According to GGA-PBE, Nb3N2 (space group R-3m) has a volume of 13 Å³/atom.

At the r²SCAN level, BiNaCs2I6 (space group Fm-3m) (-1.5% biaxial strain in the (111) plane) shows a volume of 46 Å³/atom.

At the LDA level, ordered HfS0.5Se1.5 (space group P3m1) shows a volume of 23 Å³/atom.

At the GGA-PBEsol level, TaWTi2N4 (space group P3m1) (+0.8% uniaxial strain along [0001]) shows a volume of 10 Å³/atom.